[r²SCAN] Al4Ti8C3O (P-3m1): resistivity times mean free path along worst axis = 159 ×10⁻¹⁶ Ω m²
[r²SCAN] chromium(III) selenide (Cr2Se3) (P-1): resistivity times mean free path along worst axis = 950 ×10⁻¹⁶ Ω m², spin polarisation of current = 100 %
[r²SCAN] Nb3V8Au (P3m1): resistivity times mean free path along worst axis = 31.0 ×10⁻¹⁶ Ω m², spin polarisation of current = 1 %
[r²SCAN] CoCrGe (P63/mmc): resistivity times mean free path along worst axis = 11.1 ×10⁻¹⁶ Ω m²
[r²SCAN] GaMnCrC (P-3m1): resistivity times mean free path along worst axis = 52.6 ×10⁻¹⁶ Ω m²
[r²SCAN] Zn2K3F9 (P-3m1): resistivity times mean free path along worst axis = 320 ×10⁻¹⁶ Ω m², spin polarisation of current = -100 %
[r²SCAN] Ni5MnSb (P4/mmm): resistivity times mean free path along worst axis = 14.3 ×10⁻¹⁶ Ω m², spin polarisation of current = 55 %
[r²SCAN] Sn2Zn2Eu (P4/nmm): resistivity times mean free path along worst axis = 255 ×10⁻¹⁶ Ω m²
[r2SCAN+U+rVV10] Cs4CuSb2Br12 (C2/m): resistivity times mean free path along worst axis = 511 ×10⁻¹⁶ Ω m²
[r²SCAN] Ba2Zn2Al3 (C2/m): resistivity times mean free path along worst axis = 53.8 ×10⁻¹⁶ Ω m²
[r2SCAN+rVV10] CeCa2N2 (R-3m): resistivity times mean free path along worst axis = 166 ×10⁻¹⁶ Ω m², spin polarisation of current = -7 %
[r²SCAN] LaY2P3 (Immm): resistivity times mean free path along worst axis = 197 ×10⁻¹⁶ Ω m²